First-principles data

In3Al2As4Sb(010) surface (Imm2, No. 44), 8.5 Å thin film by vdW-DF-cx => electron affinity 4.07 eV
Cu2O(101) surface (P4_32_12, No. 96), 10.5 Å thin film by r2SCAN (remark: doubtful: the cells may differ in a second way, such as a distortion that only some of them made, so their differences needn't come from the stated change) => electron affinity 4.59 eV; vs measured: Cu2O (cuprite, Pn-3m): electron affinity 3.1 eV (300 K, approximate)
LaI3 (Cmcm, No. 63), atomically thin sheet, layer count 3 by r2SCAN+D3(BJ) => electron affinity 3.91 eV
chalcopyrite MgSnSb2(110) surface, 9.2 Å thin film by HISS => electron affinity 4.32 eV
BiSb3SeTe5 (Cm, No. 8), atomically thin sheet, layer count 2 by rev-vdW-DF2 (remark: doubtful) => electron affinity 4.54 eV
ScTeI (Pmmn, No. 59), atomically thin sheet, layer count 2 by r2SCAN+D3(BJ) => electron affinity 4.44 eV
HfZrS2Se2 (Pm, No. 6), atomically thin sheet, layer number N = 1 by HSE06+D3(BJ) (remark: doubtful) => electron affinity 4.88 eV
TaO2(001) surface (P2_1/c, No. 14), 5.1 Å thin film by HSE06 => electron affinity 3.65 eV
FrRbCu2Te2(010) surface (Cm, No. 8), 8.7 Å thin film by MS-B86bl => electron affinity 1.87 eV
SrBiO2Cl(010) surface (P2_1/m, No. 11), 4.2 Å thin film by HSEsol => electron affinity 2.44 eV
SnGe3(110) surface (Imm2, No. 44), hydrogen-terminated film, 11.9 Å thick by r2SCAN+SOC => electron affinity 3.80 eV
SnGe2SeTe2(010) surface (Cm, No. 8), 6.3 Å thin film by LAK => electron affinity 4.11 eV
CaO2, (001) slab, about 14 Å thick, with strontium in place of the outermost calcium by HISS => electron affinity 0.53 eV
Hg3Zn2Te5(100) surface (C2, No. 5), 10.0 Å thin film by vdW-DF3-opt2 => electron affinity 4.31 eV
CdZn2Se3, atomically thin sheet by PBEsol => electron affinity 3.78 eV
InGa2Te3 (Cm, No. 8), atomically thin sheet, layer number N = 1 by HSEsol+SOC => electron affinity 3.41 eV
Si2Te2I (P-1), sheet, 4 layers by SCAN => electron affinity 3.40 eV
Ti2Pt3S5Se5 (Cm, No. 8), atomically thin sheet, layer number N = 1 by rVV10 (remark: doubtful) => electron affinity 5.16 eV
LaNiSb(11-20) surface (P6_3/mmc, No. 194), 8.7 Å thin film by HSE06 (remark: doubtful: this k-mesh is coarse for a metal) => electron affinity 3.54 eV
LuCuZnAs2(11-20) surface (P3m1, No. 156), 8.1 Å thin film by PBEsol => electron affinity 3.63 eV
BaCaO2(010) surface (Pnma, No. 62), 5.5 Å thin film by HSEsol => electron affinity 0.91 eV
Mo2SeTe3 (Cm, No. 8), atomically thin sheet, layer count 3 by HISS (remark: doubtful) => electron affinity 4.61 eV
InAl4N2P3(11-20) surface (R3m, No. 160), 3.6 Å thin film by SG4 => electron affinity 3.54 eV
Ga3Al2N2Sb3(010) surface (Cm, No. 8), 5.7 Å thin film by PBEsol => electron affinity 4.49 eV
CsRbZn2P2(11-20) surface (P-3m1, No. 164), 8.1 Å thin film by HISS => electron affinity 1.65 eV
LaBrI2(001) surface (P2_1/m, No. 11), 7.5 Å thin film by r2SCAN => electron affinity 3.89 eV
PdCl2, neutral palladium vacancy in a sheet, 36 atoms/cell by HSE06 => electron affinity 6.02 eV
BeZnTe2 (Pna21), (010) surface, 4.1 Å film by r2SCAN => electron affinity 2.92 eV
GaAlP2(100) surface (C2/m, No. 12), 6.4 Å thin film by r2SCAN => electron affinity 3.11 eV
WMo2S5Te (Cm), sheet, 2 layers by vdW-DF-cx (remark: doubtful) => electron affinity 3.72 eV
MgGa2Te4 (I-42m), (101) surface, 16.1 Å film by PBEsol => electron affinity 4.31 eV
MgHg2SSe2 (Cmc21), (010) surface, 3.6 Å film by r2SCAN => electron affinity 3.94 eV